Simulation summary

MVS predicts that Hf4AlP [P4/mcc, No. 124] has a density of states within about 0.4 eV of the Fermi level of 0.493 states/eV per atom. TM predicts that Al on the Si site in Fe2GeSi [P4/mmm, No. 123] (site fraction 1/8) (remark: doubtful: the average over energy may be far from the value at the Fermi level itself, and can even change the other way) has a density of states within about 0.4 eV of the Fermi level of 0.265 states/eV per atom. rev-vdW-DF2 predicts that neutral interstitial Pt in Zr4PtSi [P4/mcc, No. 124] (calculated in a cell of 24 atoms) has a density of states within about 0.4 eV of the Fermi level of 0.934 states/eV per atom. r²SCAN predicts that In on the Zn site in Sr3CoZnO6 [R-3c, No. 167] (site fraction 1/4) (remark: doubtful: the run may have ended in a false, metastable or unconverged electronic or spin state) has a density of states within about 0.4 eV of the Fermi level of 0.268 states/eV per atom and a spin polarisation near the Fermi level of -90.46 %. GGA-PBEsol gives V substituting for Nb in NbRhCu4 [F-43m] (1 in 4) a density of states within about 0.4 eV of the Fermi level of 0.473 states/eV per atom. GGA-PBEsol gives Ta3Co6AsP5 [P31m] (middle pair) a density of states within about 0.4 eV of the Fermi level of 0.597 states/eV per atom and an interaction energy of the pair (negative for attraction) of -0.031 eV. GGA-PBEsol predicts that a neutral Nb-on-Al antisite in Nb6PtAl [Pm-3] (32-atom cell) has a density of states within about 0.4 eV of the Fermi level of 1.086 states/eV per atom. optB86b-vdW gives Ti2Ag [I4/mmm, No. 139] a density of states within about 0.4 eV of the Fermi level of 0.857 states/eV per atom. rVV10 predicts that a neutral Se-on-S antisite defect (site 3 of 3) in TaMoS3Se [P-3m1, No. 164] (calculated in a cell of 36 atoms) has a density of states within about 0.4 eV of the Fermi level of 0.346 states/eV per atom. r2SCAN+SOC predicts that SrY2Al9 [R-3m, No. 166] has a density of states within about 0.4 eV of the Fermi level of 0.416 states/eV per atom. LDA (VWN) predicts that Fe on the Co site (site 1 of 4) in V2MnCo9 [P4/mmm, No. 123] (11.1% Fe substitution) has a density of states within about 0.4 eV of the Fermi level of 1.262 states/eV per atom. r²SCAN predicts that MnV5Co8Ga2 [Amm2, No. 38] has a density of states within about 0.4 eV of the Fermi level of 0.540 states/eV per atom, a spin polarisation near the Fermi level of 87.03 %, a largest spin moment on one atom of 3.359 μB and an energy of mixing from Mn3Co4Ga and V3Co4Ga in the I4/mmm structure of -14.72 meV/atom. HSE12s+SOC predicts that Nb4Co3Rh [Fmm2, No. 42] (remark: doubtful: the cells may be in different spin or electronic states, so their differences needn't come from the stated change) has a density of states within about 0.4 eV of the Fermi level of 0.694 states/eV per atom. HSE predicts that a neutral O interstitial in HfTi2C [Cmmm] (36-atom cell) has a density of states within about 0.4 eV of the Fermi level of 0.497 states/eV per atom. optB86b-vdW predicts that As substituting for Si in Ir3NiSi2 [P-4m2] (1 in 8) has a density of states within about 0.4 eV of the Fermi level of 0.593 states/eV per atom. HISS gives a neutral Sn-on-Sc antisite defect in Sc6Sn2O [P-3m1, No. 164] (calculated in a cell of 27 atoms) a density of states within about 0.4 eV of the Fermi level of 0.689 states/eV per atom. MS1 predicts that a neutral Ru-on-Sc antisite defect in ScRuPtSn [I-4m2, No. 119] (calculated in a cell of 32 atoms) has a density of states within about 0.4 eV of the Fermi level of 0.344 states/eV per atom. HSE gives a neutral Al-on-Y antisite defect in YScInAl [F-43m, No. 216] (calculated in a cell of 32 atoms) a density of states within about 0.4 eV of the Fermi level of 0.435 states/eV per atom. HSE03 gives Y2Co5Ni5 [Pmmm, No. 47] (remark: doubtful: the cells may be in different spin or electronic states, so their differences needn't come from the stated change) a density of states within about 0.4 eV of the Fermi level of 0.358 states/eV per atom, a spin polarisation near the Fermi level of -25.99 % and a largest spin moment on one atom of 2.048 μB. OFR2 predicts that a neutral Au-site vacancy (10-fold site) in Au7AgGa2Sb2 [I4/mmm, No. 139] (calculated in a cell of 24 atoms) has a density of states within about 0.4 eV of the Fermi level of 0.398 states/eV per atom. N12 gives LaYBi2 [R-3m, No. 166] a density of states within about 0.4 eV of the Fermi level of 0.259 states/eV per atom. GGA-PBEsol predicts that a neutral Ti-site vacancy (13-fold site) in Ti6NiAl2 [P-62m, No. 189] (calculated in a cell of 27 atoms) has a density of states within about 0.4 eV of the Fermi level of 1.057 states/eV per atom. r²SCAN gives Zr2AuHg [Fmmm, No. 69] a density of states within about 0.4 eV of the Fermi level of 0.935 states/eV per atom. r²SCAN gives RbMn5S8 [C2/m, No. 12] a density of states within about 0.4 eV of the Fermi level of 0.530 states/eV per atom, a spin polarisation near the Fermi level of 4.41 % and a largest spin moment on one atom of 3.308 μB. PBEsol+SOC predicts that TiTaMoRu [F-43m] has a density of states within about 0.4 eV of the Fermi level of 0.657 states/eV per atom. LDA gives Ti2AgAl3 [R-3m, No. 166] a density of states within about 0.4 eV of the Fermi level of 0.922 states/eV per atom and a largest spin moment on one atom of 0.000 μB. HSE gives SnSi3C [Cm, No. 8] a density of states within about 0.4 eV of the Fermi level of 0.122 states/eV per atom. HSE predicts that Ta3W5 [R32, No. 155] has a density of states within about 0.4 eV of the Fermi level of 0.568 states/eV per atom. SOGGA gives a neutral Nb-on-Mo antisite defect in NbWMoS6 [P3m1, No. 156] (calculated in a cell of 36 atoms) a density of states within about 0.4 eV of the Fermi level of 0.349 states/eV per atom. LDA predicts that Rb2LiVF6 [Fm-3m, No. 225] (remark: doubtful: the average over energy may be far from the value at the Fermi level itself, and can even change the other way) has a density of states within about 0.4 eV of the Fermi level of 0.417 states/eV per atom. GGA-PBEsol gives Ba2CuO2IBr [I4mm, No. 107] (remark: doubtful: it relaxed to a cell whose proportions differ from the given one's by over 8%) a density of states within about 0.4 eV of the Fermi level of 0.350 states/eV per atom. MS1 gives ScHf3Pt12 [P4/mmm] a density of states within about 0.4 eV of the Fermi level of 0.297 states/eV per atom.